Calculated properties

Crystal	Space group	System	Method	Remark	Lowest eigenvalue of the elastic dipole tensor in charge state +1, with the Fermi level at the VBM (positive for lattice expansion) [eV]	Elastic dipole tensor, middle principal component, q = +1, EF at VBM, positive if the defect expands the lattice [eV]	Most positive principal value of the elastic dipole tensor for charge state +1, Fermi level pinned at the VBM (positive for an expansive defect) [eV]
alpha-alumina	R-3c	oxygen-site nitrogen next to aluminum-site germanium, lowest-energy structure taken separately for each charge	HSE06	the supercell may bias an open shell's anisotropy; not checked against measurements	2.0	5.1	10.9